Crystal	System	Method	Remark	Initial-state zinc 1s core-electron binding energy minus its mean value in the film without defects [eV]	ΔEB(Zn 1s, initial state) with respect to the same site in the defect-free cell [eV]
a-InGaZnO4 (cooling rate 270 K/ps)	Zn atom (bonded to 4 O; 3.84 Å from the defect) at interstitial H (charge -1; as a hydroxyl; nearest metals Ga at 2.5 Å, In at 2.7 Å, Zn at 3.0 Å, In at 3.4 Å and In at 3.5 Å)	r2SCAN	not checked against measurements; a learned potential made the glass; it may ionize in a larger cell; metals trap two of the electrons, and in HSE06 such forms are almost never as stable as charge +1; without the cell's charged background, about 0.2 eV higher per unit of positive charge; with the core hole its sign may differ	-0.14	0.04